## a-InGaZnO (In:Ga:Zn = 2:1:1), Ga atom (bonded to 5 O; 3.97 Å from the defect) at an O vacancy holding one H (charge -1; as H on metal; the missing O was bonded to 3 In and 1 Zn; nearest metals Ga at 1.6 Å, In at 1.7 Å, In at 2.4 Å, Zn at 3.0 Å and In at 3.6 Å)
r2SCAN meta-GGA results
remark: not checked against measurements; a learned potential made the glass; metals trap two of the electrons, and in HSE06 such forms are almost never as stable as charge +1; without the cell's charged background, about 0.2 eV higher per unit of positive charge; with the core hole its sign may differ
Ga 1s binding energy shift in the initial-state approximation, relative to the Ga mean in the pristine film: 0.22 eV
ΔE_B(Ga 1s, initial state) with respect to the same site in the defect-free cell: 0.00 eV

## low-density amorphous structure of InGaZnO4 at 5.53 grams per cubic centimetre, Ga atom (bonded to 4 O; 3.95 Å from the defect) at an O vacancy holding two H (charge +2; as one H on metal and a hydroxyl; the missing O was bonded to 2 In and 1 Zn; nearest metals In at 2.1 Å, In at 2.1 Å, Zn at 2.6 Å, Zn at 3.6 Å and Zn at 3.6 Å)
r2SCAN meta-GGA results
remark: not checked against measurements; a learned potential made the glass; without the cell's charged background, about 0.2 eV higher per unit of positive charge; with the core hole its sign may differ
Ga 1s binding energy shift in the initial-state approximation, relative to the Ga mean in the pristine film: 0.25 eV
ΔE_B(Ga 1s, initial state) with respect to the same site in the defect-free cell: 0.03 eV

## am-Ga2O3, Ga atom (bonded to 4 O; to 5 O without the defect; 2.26 Å from the defect) at an O vacancy (charge 0; the missing O was bonded to 4 Ga; nearest metals Ga at 1.5 Å, Ga at 1.8 Å, Ga at 2.3 Å, Ga at 2.3 Å and Ga at 3.4 Å)
r2SCAN meta-GGA results
remark: not checked against measurements; a learned potential made the glass; with the core hole its sign may differ
Ga 1s binding energy shift in the initial-state approximation, relative to the Ga mean in the pristine film: 0.34 eV
ΔE_B(Ga 1s, initial state) with respect to the same site in the defect-free cell: 0.27 eV

## a-InGaZnO (In:Ga:Zn = 1:1:4), Ga atom (bonded to 4 O; 2.72 Å from the defect) at an O vacancy holding two H (charge 0; as two H on metals; the missing O was bonded to 1 In and 3 Zn; nearest metals Zn at 1.9 Å, Zn at 2.1 Å, Zn at 2.3 Å, In at 2.6 Å and Zn at 3.1 Å)
r2SCAN meta-GGA results
remark: not checked against measurements; a learned potential made the glass; with the core hole its sign may differ
Ga 1s binding energy shift in the initial-state approximation, relative to the Ga mean in the pristine film: -0.21 eV
ΔE_B(Ga 1s, initial state) with respect to the same site in the defect-free cell: 0.04 eV

## a-InGaZnO (In:Ga:Zn = 1:2:1), Ga atom (bonded to 5 O; 3.95 Å from the defect) at interstitial H (charge +1; as a hydroxyl; nearest metals Zn at 2.4 Å, In at 2.6 Å, In at 2.6 Å, Ga at 2.9 Å and Ga at 3.0 Å)
r2SCAN meta-GGA results
remark: not checked against measurements; a learned potential made the glass; without the cell's charged background, about 0.2 eV higher per unit of positive charge; with the core hole its sign may differ
Ga 1s binding energy shift in the initial-state approximation, relative to the Ga mean in the pristine film: 0.14 eV
ΔE_B(Ga 1s, initial state) with respect to the same site in the defect-free cell: -0.07 eV

## a-InGaZnO (In:Ga:Zn = 1:3:2), Ga atom (neighbours O at 1.85, 1.89, 1.97 and 2.20 Å; H at 1.71 Å; nearest metal Ga at 2.82 Å; 1.71 Å from the defect) at an O vacancy holding one H (charge +1; as H on metal; the missing O was bonded to 1 In, 1 Ga and 1 Zn; nearest metals Zn at 1.7 Å, Ga at 2.0 Å, In at 2.6 Å, Ga at 3.1 Å and Ga at 3.2 Å)
r2SCAN meta-GGA results
remark: not checked against measurements; a learned potential made the glass; without the cell's charged background, about 0.2 eV higher per unit of positive charge; with the core hole its sign may differ
Ga 1s binding energy shift in the initial-state approximation, relative to the Ga mean in the pristine film: 0.68 eV
ΔE_B(Ga 1s, initial state) with respect to the same site in the defect-free cell: 0.49 eV

## a-InGaZnO (In:Ga:Zn = 1:3:6), Ga atom (neighbours O at 1.78, 1.90, 1.93 and 1.97 Å; nearest metal Ga at 2.84 Å; 2.37 Å from the defect) at an O vacancy (charge +2; the missing O was bonded to 1 Ga and 2 Zn; nearest metals Zn at 1.9 Å, Ga at 2.4 Å, Zn at 2.5 Å, Ga at 2.8 Å and Zn at 3.6 Å)
r2SCAN meta-GGA results
remark: not checked against measurements; a learned potential made the glass; without the cell's charged background, about 0.2 eV higher per unit of positive charge; with the core hole its sign may differ
Ga 1s binding energy shift in the initial-state approximation, relative to the Ga mean in the pristine film: 0.60 eV
ΔE_B(Ga 1s, initial state) with respect to the same site in the defect-free cell: 0.76 eV

## a-InGaZnO (In:Ga:Zn = 2:2:1), Ga atom (bonded to 4 O; 3.86 Å from the defect) at interstitial H (charge -1; as a hydroxyl; nearest metals Ga at 2.4 Å, In at 2.6 Å, In at 2.7 Å, In at 3.2 Å and In at 3.2 Å)
r2SCAN meta-GGA results
remark: not checked against measurements; a learned potential made the glass; metals trap two of the electrons, and in HSE06 such forms are almost never as stable as charge +1; includes a lasting rearrangement of the glass; without the cell's charged background, about 0.2 eV higher per unit of positive charge; with the core hole its sign may differ
Ga 1s binding energy shift in the initial-state approximation, relative to the Ga mean in the pristine film: 0.15 eV
ΔE_B(Ga 1s, initial state) with respect to the same site in the defect-free cell: 0.02 eV

## amorphous Ga-Zn oxide (Ga:Zn = 1:1), Ga atom (bonded to 4 O; 3.78 Å from the defect) at an O vacancy holding one H (charge +1; as H on metal; the missing O was bonded to 1 Ga and 3 Zn; nearest metals Zn at 1.7 Å, Zn at 1.8 Å, Zn at 2.6 Å, Ga at 3.2 Å and Ga at 3.2 Å)
r2SCAN meta-GGA results
remark: not checked against measurements; a learned potential made the glass; includes a lasting rearrangement of the glass; without the cell's charged background, about 0.2 eV higher per unit of positive charge; with the core hole its sign may differ
Ga 1s binding energy shift in the initial-state approximation, relative to the Ga mean in the pristine film: 0.42 eV
ΔE_B(Ga 1s, initial state) with respect to the same site in the defect-free cell: 0.17 eV

## Ga-Zn-O in the amorphous phase (Ga:Zn at. ratio 1:5), Ga atom (bonded to 4 O; 3.96 Å from the defect) at an O vacancy (charge 0; the missing O was bonded to 4 Zn; nearest metals Zn at 1.6 Å, Zn at 1.7 Å, Zn at 1.7 Å, Zn at 1.9 Å and Zn at 3.7 Å)
r2SCAN meta-GGA results
remark: not checked against measurements; a learned potential made the glass; with the core hole its sign may differ
Ga 1s binding energy shift in the initial-state approximation, relative to the Ga mean in the pristine film: 0.20 eV
ΔE_B(Ga 1s, initial state) with respect to the same site in the defect-free cell: 0.09 eV

## a-InGaZnO (In:Ga:Zn = 3:2:1), Ga atom (bonded to 4 O; 3.71 Å from the defect) at an O vacancy (charge 0; the missing O was bonded to 3 In and 1 Ga; nearest metals Ga at 1.4 Å, In at 1.8 Å, In at 2.3 Å, In at 2.9 Å and Ga at 3.7 Å)
r2SCAN meta-GGA results
remark: not checked against measurements; a learned potential made the glass; the structure isn't a minimum in HSE06; with the core hole its sign may differ
Ga 1s binding energy shift in the initial-state approximation, relative to the Ga mean in the pristine film: -0.05 eV
ΔE_B(Ga 1s, initial state) with respect to the same site in the defect-free cell: -0.18 eV

## In-Ga-O in the amorphous phase (In:Ga at. ratio 1:5), Ga atom (bonded to 4 O; to 5 O without the defect; 2.07 Å from the defect) at an O vacancy (charge +2; the missing O was bonded to 3 Ga; nearest metals Ga at 2.0 Å, Ga at 2.1 Å, Ga at 2.5 Å, In at 3.0 Å and Ga at 3.3 Å)
r2SCAN meta-GGA results
remark: not checked against measurements; a learned potential made the glass; without the cell's charged background, about 0.2 eV higher per unit of positive charge; with the core hole its sign may differ
Ga 1s binding energy shift in the initial-state approximation, relative to the Ga mean in the pristine film: 0.41 eV
ΔE_B(Ga 1s, initial state) with respect to the same site in the defect-free cell: 0.32 eV